{"formula": "cesium plutonium hafnium selenide Cs2Pu2HfSe6", "sg": "C2/m, no. 12", "xc": "HSE06", "theoretical bandgap [eV]": 1.6}
{"formula": "calcium bismuth oxide Ca6BiO8", "sg": "Fm-3m, no. 225", "xc": "HSE06", "theoretical bandgap [eV]": 0.0}
{"formula": "AlPS4", "sg": "I-4", "xc": "HSE06", "theoretical bandgap [eV]": 3.5}
{"formula": "BaAu2GeTe2S2", "sg": "C2", "xc": "HSE06", "theoretical bandgap [eV]": 1.3}
{"formula": "Y2SnSe", "sg": "I41/amd", "xc": "HSE06", "theoretical bandgap [eV]": 0.0}
{"formula": "BaLaNiNbO6", "sg": "P1, no. 1", "xc": "HSE06", "theoretical bandgap [eV]": 4.7}
{"formula": "Ag2CuPTe4", "sg": "I-4, no. 82", "xc": "HSE06", "theoretical bandgap [eV]": 0.5}
{"formula": "iron titanium oxide Fe4Ti2O9", "sg": "Cc, no. 9", "xc": "HSE06", "theoretical bandgap [eV]": 1.5}